{"compound": "CuAg3", "space_group": "#194", "method": "WC", "average DOS within approximately ±0.2 eV of the Fermi level [states/eV per atom]": 0.306}
{"compound": "Ta3Ge5As", "space_group": "#5", "method": "GGA-PBEsol", "average volume per atom [Å3/atom]": 15.9}
{"compound": "ZnCaBaTe3", "space_group": "#63", "system": "strained +4.5% in shear between [001] and [100]", "method": "GGA-PBEsol", "lowest optical-branch frequency at the BZ center (negative for an imaginary mode) [cm^-1]": 25.65, "average high-frequency dielectric constant": 7.676, "direction-averaged n(0)": 2.771}
{"compound": "Pt3RhCa2", "space_group": "#166", "method": "PET-OMat-S (machine-learned potential)", "isotropic shear modulus μ (Hill approximation) [GPa]": 63.17, "Hill Young's modulus EH [GPa]": 163.0, "elastic constant C11 [GPa]": 227.3, "elastic constant C12 [GPa]": 90.88, "elastic constant C13 [GPa]": 77.21, "elastic constant C33 [GPa]": 221.2}
{"compound": "TaZnN2", "space_group": "#123", "method": "PET-OMat-S (machine-learned potential)", "remark": "without LO-TO splitting", "highest optical phonon frequency at Γ [cm^-1]": 495}
{"compound": "VAl3Fe6Si2", "space_group": "#65", "system": "uniaxially strained by +1.6% along [001]", "method": "AM05", "average DOS within approximately ±0.4 eV of the Fermi level [states/eV per atom]": 0.770}
{"compound": "PtZr6Si2", "space_group": "#189", "method": "PET-MAD-S 1.6 (machine-learned potential)", "remark": "without LO-TO splitting", "highest optical phonon frequency at Γ [cm^-1]": 296}
{"compound": "Hg3SSe2", "space_group": "#44", "method": "PET-MAD-S 1.6+D3(BJ) (machine-learned potential)", "average volume per atom [Å3/atom]": 28.0}